First-principles data

At the r2SCAN level, the Mn_Cu-O_i pair in Cu (Fm-3m, no. 225) (108-site supercell, pair separation 1.85 Å, 3 common host neighbors, O coordinated by 3 Cu) shows a minimum O-Cu distance of 1.85 Å.